Simulation summary

| Formula | System | Theory | Remark | Energy change on desorption of the etch product [eV] |
|---|---|---|---|---|
| fluorinated m-HfO2(-111) with 18.3 F/nm² | reaction Hf(OiPr)2* + 2 F* → Hf vacancy + HfF2(OiPr)2(g) at a top Hf atom (originally bonded to 6 F; already out on the surface, 6.3 Å from its lattice site), 1.31 nm² supercell with the surface rebuilt | ωB97M-V//r²SCAN+rVV10 | not checked against measurements; includes a rearrangement of the surface; the surface has many rebuilt forms, and lower ones may exist; the surface is metastable, as it has a lower form | 3.36 |
| (11-20) face of alpha-AlF3 | reaction Al(Me2amd)3* → Al vacancy + Al(Me2amd)3(g) (Me2amd = N,N'-dimethylacetamidinate) at a top Al atom (originally bonded to 5 F), cell area 1.39 nm² | r²SCAN+rVV10 | not checked against measurements; a state may be metastable | 4.97 |